DFT results

## LiZn6Mo16TcO56 in #1
r²SCAN results
average volume per atom: 18 Å3/atom

## HfNi4P4 in P4/mmm
r²SCAN results
average volume per atom: 14 Å3/atom